With r²SCAN+rVV10, we obtain for ordered In₂Se₀.₅S₂.₅ [Pmmn] a density of 4.77 g/cm3, an energy relative to competing phases of 69 meV atom⁻¹ and a cohesive energy per atom of 3.54 eV/atom.
With r²SCAN+rVV10, we obtain for ZrTe5 [Cmcm] a density of 5.95 g/cm3, an energy relative to competing phases of -19 meV atom⁻¹, a cohesive energy per atom of 3.66 eV/atom and a N(E_F) of 0.03 per eV per atom. When it is measured, the density is 6.102 g/cm³ (X-ray lattice constants).
Calculations on AsTe5 [Cmmm] with r²SCAN+rVV10 yield a density of 6.55 g/cm3, an energy relative to competing phases of 84 meV atom⁻¹, a cohesive energy per atom of 2.52 eV/atom and a N(E_F) of 0.49 per eV per atom.
With r²SCAN, we obtain for ThCoGa [P-62m] a density of 10.77 g/cm3, an energy relative to competing phases of 25 meV atom⁻¹, a cohesive energy per atom of 4.95 eV/atom and a N(E_F) of 0.66 per eV per atom.